Relaxed structures from a DFT study of these cases:
- N on O's site with added H near the interface of amorphous Al2O3 on ZnO(11-20)
- N on O's site near the interface of amorphous Al2O3 on ZnO(11-20)

They can include metastable forms and reference structures, such as a clean host or a free molecule. Learned potentials proposed many of the starting structures, and made any amorphous part.

A periodic cell (Al50NO138Zn64, charge +1), relaxed in r2SCAN:
253
Lattice="11.2082 0 0 0 10.4233 0 0 0 24.4161" pbc="T T T"
Zn 7.502 2.738 0.239
O 3.939 7.191 0.533
O 9.701 1.753 0.593
Zn 3.824 5.189 0.614
O 7.567 10.081 0.576
Zn 9.562 10.224 0.581
O 7.541 4.643 0.714
O 3.78 2.107 0.845
Zn 1.863 2.64 0.789
O 1.867 4.639 0.762
Zn 1.981 7.939 0.763
Zn 7.636 7.965 0.828
O 1.991 9.84 0.8
Zn 3.737 0.098 0.916
Zn 9.303 5.27 0.941
O 9.469 7.301 0.851
O 6.726 2.131 2.172
Zn 10.351 2.561 2.246
Zn 1.031 0.014 2.341
Zn 6.734 0.175 2.271
O 4.731 4.7 2.293
Zn 6.636 5.269 2.253
Zn 4.829 7.855 2.26
O 4.881 9.844 2.324
O 10.385 9.804 2.34
O 1.042 2.003 2.397
Zn 4.884 2.733 2.377
O 10.413 4.559 2.38
O 1.135 7.22 2.45
O 6.689 7.261 2.394
Zn 10.486 7.85 2.43
Zn 1.044 5.267 2.465
Zn 7.624 2.709 3.808
Zn 3.905 0.048 3.925
Zn 9.485 0.039 3.943
O 3.915 2.033 3.941
O 9.472 2.02 3.93
O 7.591 4.68 3.932
O 3.942 7.27 3.947
O 7.62 9.845 3.871
Zn 2.035 2.623 3.972
O 2.04 4.604 4.01
Zn 9.475 5.227 3.993
Zn 3.882 5.294 3.954
O 9.502 7.205 4.021
Zn 2.067 7.89 4.027
Zn 7.639 7.866 3.996
O 2.039 9.857 3.974
Zn 6.693 0.082 5.461
O 6.701 2.06 5.463
Zn 10.454 2.633 5.516
Zn 4.841 2.7 5.538
O 4.847 9.844 5.533
Zn 1.093 0.022 5.579
O 1.103 2.001 5.6
O 10.454 4.609 5.593
O 4.842 4.68 5.577
Zn 1.113 5.234 5.622
Zn 6.712 5.308 5.55
Zn 10.477 7.824 5.604
Zn 4.875 7.874 5.576
O 10.441 9.802 5.551
O 1.148 7.213 5.653
O 6.757 7.284 5.706
Zn 7.71 2.577 7.034
Zn 3.877 0.053 7.104
O 3.902 2.03 7.134
O 7.679 4.594 7.126
O 7.654 9.963 7.085
Zn 9.56 0.008 7.186
O 9.558 1.983 7.167
Zn 2.025 2.626 7.213
O 2.071 4.604 7.229
Zn 9.552 5.205 7.231
Zn 3.917 5.28 7.202
O 9.515 7.185 7.233
Zn 7.743 8.012 7.241
O 2.043 9.792 7.182
O 4.031 7.258 7.276
Zn 2.111 7.821 7.258
Zn 6.706 0.144 8.718
O 6.745 2.127 8.744
O 4.818 9.944 8.734
Zn 10.478 2.493 8.817
Zn 4.792 2.562 8.768
O 10.476 4.477 8.823
O 4.838 4.581 8.816
Zn 6.728 4.707 8.75
Zn 10.534 7.743 8.807
O 10.497 9.715 8.772
Zn 1.135 10.393 8.817
O 1.16 1.952 8.869
Zn 1.131 5.138 8.869
O 1.188 7.12 8.868
Zn 4.9 7.998 8.885
O 6.992 8.089 9.208
N 7.537 9.43 10.098
O 9.55 1.699 10.409
O 3.968 1.963 10.41
Zn 7.752 2.492 10.407
O 7.693 4.525 10.366
O 9.69 6.992 10.425
O 4.029 7.139 10.415
O 2.034 9.689 10.398
Zn 9.509 10.086 10.427
Zn 3.855 10.41 10.382
Zn 2.091 2.551 10.516
O 2.054 4.542 10.496
Zn 9.617 5.007 10.504
Zn 3.918 5.159 10.455
Zn 2.124 7.727 10.477
Zn 7.893 7.499 10.847
O 4.861 9.696 11.915
Zn 6.756 10.068 11.919
O 6.791 1.706 11.985
Zn 10.616 2.247 11.988
O 1.302 1.736 12.146
Zn 4.887 2.448 12.085
O 10.538 4.235 12.074
O 4.891 4.473 12.083
Zn 6.781 5.012 12.083
Zn 10.527 7.549 12.121
Zn 4.875 7.716 12.111
O 10.488 9.539 12.148
Zn 1.169 10.19 12.143
Zn 1.151 5.033 12.238
O 1.249 7.099 12.232
O 6.709 6.985 12.348
O 8.019 3.999 13.09
O 9.188 6.406 13.129
O 8.053 9.192 13.09
O 2.634 9.368 13.216
O 9.295 1.448 13.401
O 3.735 1.566 13.382
Al 7.735 2.324 13.399
O 2.463 4.118 13.386
O 3.747 6.738 13.409
Al 4.127 10.277 13.523
Al 9.654 4.729 13.632
Al 3.992 4.981 13.599
Al 2.283 7.714 13.598
Al 7.899 7.515 13.658
Al 2.179 2.344 13.787
Al 9.553 9.898 13.865
O 0.183 5.495 14.336
O 0.558 2.816 14.368
O 5.513 9.898 14.455
O 11.069 0.184 14.585
O 6.756 1.938 14.796
Al 10.379 1.887 14.841
O 4.915 4.181 14.848
O 9.839 8.232 14.771
O 9.503 3.646 15.081
Al 11.107 7.019 15.148
O 1.313 8.078 15.081
Al 1.261 4.299 15.309
Al 6.752 0.21 15.382
O 7.48 7.273 15.363
O 8.52 10.318 15.483
O 2.403 0.353 15.686
O 2.722 5.509 15.704
Al 0.973 9.822 15.707
O 2.51 2.951 15.766
Al 6.158 3.176 15.939
Al 3.777 4.115 16.258
O 6.862 4.816 16.25
O 4.939 7.681 16.324
Al 8.931 7.74 16.302
Al 6.248 6.469 16.454
O 10.116 1.756 16.598
O 10.28 6.622 16.643
Al 9.953 3.517 16.794
Al 3.154 1.472 16.851
O 4.65 2.643 16.916
O 0.341 4.329 16.878
Al 3.418 6.714 16.983
O 6.314 0.045 17.07
Al 9.412 0.13 17.079
O 11.065 9.683 17.191
O 7.279 2.707 17.337
O 4.558 5.352 17.45
Al 5.003 9.092 17.626
O 1.71 6.799 17.726
O 8.677 8.77 17.681
O 3.901 0.026 17.834
Al 7.42 4.533 17.913
Al 0.165 5.887 17.99
O 7.186 6.553 18.006
O 9.185 4.404 18.148
Al 7.007 1.234 18.231
O 2.141 1.595 18.424
O 3.867 7.854 18.42
O 8.659 0.709 18.619
O 2.773 4.156 18.857
Al 7.561 8.061 18.883
Al 11.089 9.019 18.864
Al 4.498 4.49 19.039
Al 1.315 3.047 19.1
O 10.669 7.296 19.126
Al 2.341 7.645 19.149
O 6.119 9.08 19.146
Al 2.815 0.136 19.195
O 6.25 4.143 19.226
O 1.617 9.24 19.298
O 10.854 2.378 19.355
O 0.379 4.742 19.411
Al 9.957 3.938 19.752
O 6.271 1.46 19.915
Al 9.671 1.252 20.079
O 10.377 9.943 20.199
O 8.629 2.764 20.311
Al 5.712 10.242 20.446
Al 6.955 3.118 20.526
O 2.162 6.643 20.496
O 8.14 7.718 20.503
Al 2.311 4.81 20.674
Al 9.789 6.95 20.651
O 3.905 10.302 20.652
O 4.18 4.74 20.78
O 1.764 3.041 20.869
O 9.463 5.22 20.913
O 6.861 4.379 21.803
O 11.023 7.618 21.777
O 6.638 9.649 21.834
O 1.376 0.17 22.029
O 10.14 1.187 21.974
Al 10.873 9.94 21.962
Al 5.273 5.09 22.104
Al 7.096 7.785 22.124
Al 1.64 1.977 22.208
O 5.449 6.849 22.153
Al 1.595 7.093 22.155
Al 3.13 10.116 22.337
O 1.827 5.271 22.374
Al 8.632 4.943 22.511
O 2.923 8.275 22.545
O 3.293 1.585 22.724
O 8.47 6.789 22.795
O 8.763 3.3 23.122
Al 10.114 2.281 23.373
Al 4.574 7.932 23.414
O 10.165 9.225 23.442
O 0.672 2.796 23.498
O 4.617 4.187 23.507
O 6.116 1.587 23.621
O 10.292 5.318 23.605
Al 10.221 7.363 23.557
O 4.513 9.819 23.567
Al 6.359 10.175 23.597
Al 4.547 2.41 23.665
Al 0.835 5.071 23.776
O 6.387 8.257 23.82
O 0.868 6.987 23.928

A periodic cell (Al50NO138Zn64, charge +1), relaxed in r2SCAN:
253
Lattice="11.2082 0 0 0 10.4233 0 0 0 24.4161" pbc="T T T"
Zn 7.513 2.702 0.265
O 3.93 7.175 0.518
O 9.665 1.748 0.593
Zn 3.817 5.175 0.612
O 7.548 10.062 0.612
Zn 9.541 10.214 0.593
O 7.542 4.6 0.749
Zn 1.851 2.633 0.797
O 1.857 4.632 0.756
O 9.457 7.289 0.846
Zn 1.974 7.922 0.77
Zn 7.623 7.943 0.818
O 1.985 9.821 0.835
Zn 3.731 0.089 0.933
O 3.77 2.097 0.852
Zn 9.299 5.256 0.931
O 6.706 2.091 2.212
Zn 6.715 0.136 2.32
Zn 10.327 2.537 2.262
O 4.715 4.665 2.289
Zn 6.619 5.226 2.277
Zn 4.808 7.822 2.251
O 4.861 9.811 2.345
O 1.02 1.98 2.395
Zn 4.866 2.699 2.4
O 10.393 4.534 2.376
O 1.108 7.196 2.437
O 6.669 7.22 2.364
Zn 10.464 7.827 2.433
O 10.36 9.786 2.36
Zn 1.011 10.416 2.364
Zn 1.023 5.242 2.464
O 9.458 1.978 3.94
Zn 7.597 2.637 3.868
O 7.57 4.611 3.931
O 3.896 7.221 3.906
O 7.591 9.808 3.94
Zn 9.459 0.002 3.973
O 3.888 1.981 3.95
Zn 2.009 2.586 3.987
O 2.008 4.566 4.006
Zn 3.855 5.244 3.954
Zn 9.447 5.182 3.996
O 9.471 7.166 4.005
Zn 2.031 7.85 4.028
Zn 7.608 7.821 3.974
O 2.005 9.822 3.998
Zn 3.884 10.421 3.955
O 6.699 1.963 5.522
O 4.81 4.581 5.549
Zn 4.822 7.805 5.548
O 1.074 1.961 5.606
Zn 4.832 2.601 5.562
Zn 10.412 2.578 5.556
O 10.417 4.557 5.591
Zn 1.073 5.189 5.622
Zn 6.678 5.208 5.56
O 1.086 7.171 5.625
O 6.691 7.189 5.605
Zn 10.422 7.787 5.605
O 4.824 9.781 5.556
O 10.393 9.773 5.599
Zn 1.056 10.41 5.605
Zn 6.688 10.41 5.584
Zn 7.649 2.555 7.143
O 7.64 4.535 7.139
O 3.896 1.946 7.163
O 9.516 1.918 7.194
Zn 2.028 2.571 7.218
O 2.026 4.548 7.22
Zn 3.888 5.179 7.183
Zn 9.506 5.157 7.231
O 9.499 7.143 7.221
O 3.898 7.157 7.17
Zn 2.03 7.777 7.243
Zn 7.63 7.766 7.23
O 1.995 9.757 7.208
O 7.616 9.756 7.219
Zn 3.866 10.393 7.154
Zn 9.495 10.365 7.247
O 4.836 9.738 8.722
O 6.732 1.902 8.761
Zn 4.879 2.55 8.756
Zn 10.472 2.514 8.809
O 4.841 4.527 8.782
O 10.456 4.491 8.822
Zn 6.716 5.128 8.764
Zn 10.454 7.731 8.832
Zn 4.864 7.763 8.778
Zn 1.075 10.37 8.839
O 1.145 1.921 8.861
Zn 1.107 5.128 8.863
O 1.115 7.115 8.868
O 6.724 7.1 8.857
O 10.418 9.716 8.877
Zn 6.715 10.334 8.887
O 7.678 4.431 10.305
Zn 3.882 10.365 10.313
O 9.612 1.822 10.441
O 3.989 1.918 10.381
Zn 7.734 2.446 10.358
Zn 3.917 5.113 10.408
O 9.547 7.023 10.416
O 3.95 7.095 10.393
O 2.042 9.694 10.391
N 7.666 9.668 10.428
Zn 2.118 2.531 10.478
O 2.047 4.519 10.473
Zn 9.546 5.033 10.494
Zn 2.085 7.727 10.459
Zn 7.684 7.721 10.484
Zn 9.517 10.242 10.588
O 4.91 9.692 11.848
O 6.809 1.777 12.036
Zn 10.667 2.347 12.008
Zn 4.912 2.472 12.038
O 4.926 4.487 12.044
Zn 6.83 5.045 11.978
Zn 4.883 7.69 12.018
O 1.339 1.764 12.139
O 10.551 4.323 12.069
Zn 10.473 7.585 12.061
Zn 1.215 10.22 12.146
Zn 1.175 5.073 12.216
O 6.731 7.02 12.239
O 1.234 7.135 12.226
O 10.556 9.57 12.204
Zn 6.776 10.156 12.198
O 8.04 4.1 13.103
O 9.243 6.475 13.19
O 8.124 9.205 13.165
O 2.701 9.382 13.194
O 9.333 1.503 13.408
O 3.765 1.59 13.364
Al 7.789 2.421 13.408
O 2.504 4.153 13.352
O 3.778 6.757 13.384
Al 4.175 10.309 13.455
Al 9.689 4.795 13.641
Al 4.041 4.999 13.553
Al 7.868 7.504 13.575
Al 2.311 7.729 13.572
Al 2.209 2.393 13.746
Al 9.637 9.919 13.898
O 5.699 10.013 14.245
O 0.589 2.864 14.345
O 0.227 5.526 14.347
O 11.139 0.247 14.607
Al 10.417 1.932 14.843
O 6.818 2.007 14.809
O 4.936 4.217 14.837
O 9.947 8.316 14.83
O 9.533 3.688 15.078
O 1.382 8.104 15.08
Al 11.161 7.053 15.151
Al 1.283 4.329 15.311
O 7.515 7.314 15.321
Al 6.836 0.282 15.358
O 8.584 10.379 15.494
O 2.484 0.333 15.716
O 2.732 5.537 15.707
Al 1.024 9.843 15.717
O 2.533 2.97 15.751
Al 6.179 3.225 15.938
Al 3.794 4.149 16.239
O 6.882 4.859 16.248
O 4.967 7.732 16.304
Al 8.973 7.777 16.271
Al 6.289 6.523 16.425
O 10.154 1.805 16.606
O 10.307 6.638 16.636
Al 9.971 3.56 16.791
Al 3.185 1.503 16.856
O 4.67 2.684 16.915
O 0.369 4.349 16.888
O 6.321 0.071 17.015
Al 3.433 6.744 16.968
Al 9.465 0.172 17.085
O 11.113 9.726 17.207
O 7.287 2.744 17.345
O 4.563 5.383 17.446
Al 5.025 9.124 17.626
O 1.73 6.828 17.731
O 8.711 8.797 17.663
O 3.954 0.077 17.873
Al 7.432 4.578 17.912
Al 0.186 5.912 17.988
O 7.201 6.596 17.991
Al 7.014 1.253 18.21
O 9.198 4.436 18.15
O 2.151 1.614 18.417
O 3.89 7.886 18.407
O 8.668 0.733 18.611
O 2.779 4.172 18.857
Al 7.593 8.099 18.867
Al 11.119 9.04 18.867
Al 4.505 4.513 19.027
Al 1.323 3.062 19.093
O 10.687 7.318 19.124
O 6.154 9.127 19.129
Al 2.833 0.165 19.203
O 6.261 4.184 19.222
Al 2.371 7.667 19.152
O 1.645 9.26 19.313
O 10.863 2.395 19.363
O 0.393 4.763 19.417
Al 9.969 3.957 19.749
O 6.281 1.484 19.902
Al 9.676 1.269 20.08
O 10.389 9.959 20.196
O 8.64 2.786 20.314
Al 5.724 10.27 20.443
Al 6.962 3.141 20.506
O 2.179 6.659 20.494
O 8.15 7.739 20.496
Al 9.798 6.97 20.639
Al 2.315 4.82 20.664
O 3.918 10.319 20.664
O 4.185 4.746 20.775
O 1.773 3.046 20.866
O 9.469 5.241 20.907
O 6.866 4.388 21.799
O 11.022 7.637 21.776
O 6.634 9.662 21.838
O 1.373 0.179 22.04
O 10.125 1.186 21.978
Al 10.87 9.942 21.965
Al 5.274 5.091 22.1
O 5.447 6.853 22.145
Al 1.596 7.101 22.15
Al 7.093 7.793 22.113
Al 1.642 1.987 22.209
Al 3.132 10.125 22.34
O 1.82 5.278 22.365
Al 8.631 4.949 22.493
O 2.921 8.286 22.543
O 3.293 1.59 22.731
O 8.459 6.791 22.793
O 8.761 3.313 23.127
Al 10.104 2.28 23.374
Al 4.567 7.932 23.408
O 10.157 9.229 23.45
O 0.661 2.793 23.499
O 4.621 4.183 23.505
O 6.118 1.581 23.646
O 10.287 5.324 23.599
Al 10.216 7.364 23.555
O 4.505 9.821 23.583
Al 6.351 10.17 23.611
Al 4.548 2.407 23.677
Al 0.832 5.074 23.769
O 6.381 8.259 23.811
O 0.865 6.989 23.921

A periodic cell (Al50NO138Zn64, charge +2, net moment 1 μB), relaxed in r2SCAN:
253
Lattice="11.2082 0 0 0 10.4233 0 0 0 24.4161" pbc="T T T"
Zn 7.535 2.584 0.326
O 3.928 7.173 0.518
O 9.625 1.774 0.589
Zn 3.817 5.175 0.607
O 7.553 10.072 0.604
Zn 9.546 10.22 0.589
Zn 1.865 2.633 0.804
O 1.865 4.628 0.757
O 9.457 7.278 0.842
Zn 1.972 7.92 0.755
Zn 7.631 7.953 0.812
O 1.991 9.815 0.841
Zn 3.735 0.088 0.929
O 3.78 2.096 0.855
O 7.613 4.492 0.866
Zn 9.342 5.255 0.934
O 6.706 2.071 2.23
Zn 4.808 7.819 2.245
Zn 6.713 0.113 2.324
Zn 10.336 2.535 2.269
O 4.733 4.663 2.283
Zn 6.615 5.235 2.303
O 4.861 9.805 2.343
O 10.363 9.791 2.346
O 1.022 1.975 2.392
Zn 4.866 2.691 2.408
O 10.411 4.532 2.384
O 1.115 7.198 2.432
O 6.676 7.21 2.355
Zn 10.471 7.832 2.427
Zn 1.019 10.409 2.372
Zn 1.04 5.247 2.464
O 9.466 1.976 3.941
Zn 7.604 2.623 3.879
O 7.582 4.608 3.919
O 3.906 7.216 3.904
O 7.603 9.8 3.929
O 3.892 1.979 3.956
Zn 2.012 2.58 3.988
O 2.018 4.561 4.003
Zn 3.861 5.241 3.952
Zn 9.466 5.181 4.004
O 9.481 7.161 3.996
Zn 2.04 7.847 4.024
Zn 7.62 7.819 3.972
O 2.018 9.817 3.998
Zn 3.892 10.418 3.96
Zn 9.471 10.421 3.975
O 6.705 1.97 5.526
O 4.819 4.58 5.545
Zn 4.831 7.808 5.543
O 1.085 1.956 5.61
Zn 4.834 2.598 5.57
Zn 10.424 2.571 5.559
O 10.427 4.551 5.591
Zn 1.084 5.184 5.623
Zn 6.682 5.212 5.558
O 1.099 7.165 5.621
O 6.699 7.186 5.601
Zn 10.434 7.787 5.599
O 4.835 9.783 5.563
O 10.413 9.769 5.592
Zn 1.072 10.404 5.609
Zn 6.699 10.413 5.569
Zn 7.66 2.571 7.14
O 7.645 4.549 7.132
O 3.905 1.943 7.174
O 9.519 1.921 7.193
Zn 2.033 2.566 7.226
O 2.036 4.543 7.218
Zn 3.894 5.184 7.18
Zn 9.517 5.159 7.233
O 9.505 7.141 7.212
O 3.915 7.163 7.172
Zn 2.039 7.771 7.24
Zn 7.642 7.778 7.223
O 2.023 9.753 7.213
O 7.626 9.763 7.2
Zn 3.887 10.392 7.166
Zn 9.503 10.367 7.235
O 4.871 9.743 8.749
O 6.739 1.935 8.764
Zn 10.469 2.51 8.81
Zn 4.874 2.572 8.767
O 4.851 4.546 8.78
O 10.457 4.483 8.823
Zn 6.722 5.147 8.76
Zn 10.466 7.721 8.82
Zn 4.868 7.761 8.785
Zn 1.089 10.366 8.834
Zn 6.716 10.398 8.831
O 1.138 1.917 8.865
Zn 1.112 5.122 8.863
O 1.124 7.109 8.862
O 6.74 7.13 8.87
O 10.423 9.71 8.869
O 7.678 4.457 10.303
Zn 3.878 10.368 10.333
O 9.588 1.798 10.443
O 3.989 1.921 10.38
Zn 7.723 2.483 10.376
Zn 3.916 5.119 10.414
O 9.563 7.025 10.413
O 3.952 7.098 10.392
N 7.679 9.645 10.365
O 2.039 9.691 10.39
Zn 2.116 2.529 10.486
O 2.049 4.516 10.47
Zn 9.554 5.037 10.497
Zn 2.085 7.723 10.461
Zn 7.711 7.686 10.503
Zn 9.603 10.25 10.58
O 4.91 9.693 11.856
O 6.806 1.782 12.036
Zn 10.659 2.347 12.024
Zn 4.901 2.476 12.05
O 4.922 4.49 12.045
Zn 6.821 5.054 11.986
Zn 4.877 7.695 12.025
O 1.327 1.76 12.137
O 10.547 4.317 12.064
Zn 10.482 7.569 12.073
Zn 1.174 5.068 12.215
O 6.733 7.034 12.23
O 1.233 7.13 12.225
O 10.545 9.566 12.188
Zn 1.22 10.22 12.152
Zn 6.744 10.191 12.253
O 8.038 4.099 13.091
O 8.126 9.21 13.127
O 9.231 6.472 13.174
O 2.691 9.375 13.193
O 2.497 4.149 13.349
O 9.324 1.5 13.405
O 3.754 1.585 13.36
Al 7.783 2.426 13.417
O 3.774 6.756 13.383
Al 4.161 10.304 13.472
Al 9.682 4.796 13.638
Al 4.032 4.999 13.556
Al 7.87 7.516 13.573
Al 2.305 7.723 13.578
Al 2.204 2.389 13.762
Al 9.618 9.918 13.902
O 0.577 2.865 14.338
O 0.214 5.528 14.341
O 5.68 10.012 14.267
O 11.129 0.242 14.596
Al 10.409 1.929 14.842
O 6.81 2.008 14.812
O 4.928 4.212 14.835
O 9.934 8.31 14.819
O 9.52 3.685 15.071
O 1.373 8.103 15.08
Al 11.152 7.054 15.152
Al 1.273 4.332 15.306
O 7.508 7.322 15.316
Al 6.82 0.283 15.369
O 8.57 10.373 15.491
O 2.474 0.341 15.701
O 2.524 2.969 15.741
O 2.723 5.537 15.699
Al 1.018 9.844 15.711
Al 6.168 3.228 15.938
Al 3.784 4.149 16.235
O 6.874 4.863 16.242
O 4.959 7.731 16.304
Al 8.965 7.782 16.271
Al 6.285 6.529 16.418
O 10.141 1.804 16.602
O 10.298 6.641 16.636
Al 9.96 3.561 16.784
Al 3.177 1.501 16.852
O 4.657 2.684 16.915
O 0.358 4.35 16.881
O 6.317 0.072 17.027
Al 3.428 6.745 16.966
Al 9.454 0.173 17.085
O 11.106 9.733 17.203
O 7.275 2.748 17.348
O 4.553 5.38 17.442
Al 5.018 9.121 17.627
O 1.727 6.829 17.726
O 8.706 8.803 17.666
O 3.943 0.074 17.866
Al 7.423 4.587 17.906
Al 0.184 5.913 17.979
O 7.199 6.599 17.987
O 9.188 4.432 18.148
Al 7.005 1.256 18.211
O 2.143 1.614 18.414
O 3.885 7.884 18.409
O 8.661 0.741 18.614
O 2.77 4.173 18.857
Al 7.588 8.099 18.869
Al 11.117 9.053 18.864
Al 4.496 4.511 19.02
Al 1.316 3.061 19.09
O 10.691 7.329 19.116
Al 2.363 7.668 19.149
O 6.147 9.123 19.134
Al 2.828 0.166 19.199
O 6.254 4.19 19.22
O 1.64 9.263 19.316
O 10.854 2.396 19.364
O 0.385 4.766 19.41
Al 9.966 3.96 19.738
O 6.275 1.486 19.905
Al 9.668 1.273 20.078
O 10.386 9.967 20.203
O 8.636 2.794 20.335
Al 5.716 10.268 20.441
Al 6.95 3.141 20.495
O 2.171 6.659 20.493
O 8.151 7.736 20.501
Al 9.806 6.975 20.619
Al 2.309 4.821 20.657
O 3.91 10.323 20.665
O 4.179 4.742 20.772
O 1.762 3.05 20.866
O 9.469 5.249 20.894
O 6.864 4.396 21.791
O 11.011 7.618 21.782
O 6.629 9.659 21.837
O 10.107 1.2 21.989
Al 10.863 9.962 21.97
O 1.365 0.192 22.053
Al 5.265 5.096 22.092
O 5.441 6.856 22.147
Al 1.59 7.096 22.147
Al 7.087 7.793 22.11
Al 1.645 1.997 22.212
Al 3.124 10.129 22.338
O 1.826 5.274 22.365
Al 8.613 4.961 22.452
O 2.907 8.287 22.551
O 3.293 1.599 22.737
O 8.436 6.774 22.812
O 8.734 3.335 23.137
Al 10.101 2.301 23.372
Al 4.559 7.933 23.405
O 10.155 9.23 23.449
O 0.655 2.806 23.504
O 4.64 4.187 23.511
Al 10.215 7.365 23.547
O 10.286 5.298 23.602
O 4.501 9.821 23.579
Al 6.346 10.163 23.605
O 6.123 1.574 23.654
Al 4.555 2.411 23.678
Al 0.837 5.055 23.765
O 6.377 8.259 23.817
O 0.854 6.974 23.925
